Simulation summary

[DFT (PBEsol)] ZnCd3Mg2S6 [C222]: static ε_r = 8
[PET-MAD-S 1.6+D3(BJ) (machine-learned potential)] palladium dioxide [P-3m1]: average volume per atom = 11 A^3/atom
[r2SCAN+rVV10] CrAu5 [Pmmm]: average volume per atom = 17 A^3/atom
[PET-OMat-S (machine-learned potential)] IrLa [R-3m]: formation energy = -0.6 eV atom⁻¹